First-principles data

Sc2Ni2In in P4/mbm, (100) face, 10.6 Å slab; LDA (remark: doubtful); DOS within ~0.2 eV of EF: 0.659 states/eV per atom
BaCd2 in Imma, (110) face, 11.0 Å slab; MS0; DOS within ~0.2 eV of EF: 0.785 states/eV per atom
AuCu2Zn in Pmm2; r2SCAN+SOC; DOS within ~0.2 eV of EF: 0.267 states/eV per atom; Fermi-surface average of vF: 10.16 10⁵ m/s
Rh2Co3Ni in P3m1, (11-20) face, 3.9 Å slab; PBEsol; DOS within ~0.2 eV of EF: 1.592 states/eV per atom; spin polarization P close to the Fermi level: -30.97 %; highest spin moment of any atom: 1.994 μ_B
Sc3BiTe2 in I4/mmm, (001) face, 8.8 Å slab; HSE06; DOS within ~0.2 eV of EF: 0.462 states/eV per atom
LuMn2Ge2 in I4/mmm, (100) face, 7.7 Å slab; r2SCAN; DOS within ~0.2 eV of EF: 0.436 states/eV per atom; spin polarization P close to the Fermi level: -10.19 %; highest spin moment of any atom: 3.932 μ_B
Al2C in P-3m1; LDA; DOS within ~0.2 eV of EF: 0.146 states/eV per atom
Hf3Pt2PdZnIn2 in Amm2, (010) face, 19.3 Å slab; PBEsol; DOS within ~0.2 eV of EF: 0.565 states/eV per atom
Ir4RhAl5 in P4/mmm, (110) face, 8.5 Å slab; LDA; DOS within ~0.2 eV of EF: 0.421 states/eV per atom
RhCo2 in P4/nmm, (100) surface, 6.5 Å film; AM05; DOS within ~0.2 eV of EF: 1.433 states/eV per atom; spin polarization P close to the Fermi level: -34.13 %; highest spin moment of any atom: 1.868 μ_B
ScTiIr in Pnma, (001) face, 7.7 Å slab; HSE12s; DOS within ~0.2 eV of EF: 0.694 states/eV per atom
PtNi3 in R-3m, (11-20) face, 7.8 Å slab; BEEF-vdW; DOS within ~0.2 eV of EF: 1.597 states/eV per atom; spin polarization P close to the Fermi level: -75.55 %; highest spin moment of any atom: 0.817 μ_B
Ti6Bi2P, (10-10) film, about 12 Å thick (on the ordered crystal's own axes); HSE06 (remark: doubtful: the average over energy may be far from the value at the Fermi level itself, and can even change the other way); DOS within ~0.2 eV of EF: 0.417 states/eV per atom
Ti4Nb4Ir in I4/mmm; vdW-DF2; DOS within ~0.2 eV of EF: 1.506 states/eV per atom
FePt2Ni6 in C2/m, (001) face, 14.4 Å slab; optPBE-vdW; DOS within ~0.2 eV of EF: 1.251 states/eV per atom; spin polarization P close to the Fermi level: -57.87 %; highest spin moment of any atom: 2.838 μ_B
Mn2ZnC in P6_3/mmc, (10-10) face, 7.3 Å slab; r2SCAN; DOS within ~0.2 eV of EF: 0.370 states/eV per atom; highest spin moment of any atom: 3.433 μ_B
ordered LaAs0.5Sb0.5 in P4/mmm, (110) face, 18.9 Å slab; PBEsol+D3(BJ); DOS within ~0.2 eV of EF: 0.097 states/eV per atom
Sr3In4Ge2 in C2/m; BEEF-vdW; DOS within ~0.2 eV of EF: 0.258 states/eV per atom
Sc4ZrZn in P4/mmm, (110) face, 4.5 Å slab; vdW-DF-C09; DOS within ~0.2 eV of EF: 1.436 states/eV per atom
TaGa2Al in I4/mmm; LDA; DOS within ~0.2 eV of EF: 0.194 states/eV per atom; Fermi-surface average of vF: 3.426 10⁵ m/s
BaAu2ZnIn in I-4m2, (100) face, 6.7 Å slab; vdW-DF3-opt2; DOS within ~0.2 eV of EF: 0.460 states/eV per atom
Zr3RhN in Cmcm, (110) face, 12.5 Å slab; PBEsol; DOS within ~0.2 eV of EF: 0.765 states/eV per atom
Hf4Ru5Sn in P4/mmm; mTASK; DOS within ~0.2 eV of EF: 0.197 states/eV per atom
MgHf2In3 in Cmmm, (100) surface, 8.3 Å film; HSE06; DOS within ~0.2 eV of EF: 0.429 states/eV per atom